{"formula": "rhombohedral GaBAs2", "sg": "R3m", "case": "(0001)-plane biaxial strain: -0.75%", "xc": "DFT-LDA", "theoretical smallest valence-to-conduction band gap at the same k-point [eV]": 0.405}